DFT results

With PBE against the same structure, we obtain for LiF (P42/mnm) (compare: structure) an E_PBE − E_PBE(lower structure in the trial's report) of -1 meV atom⁻¹.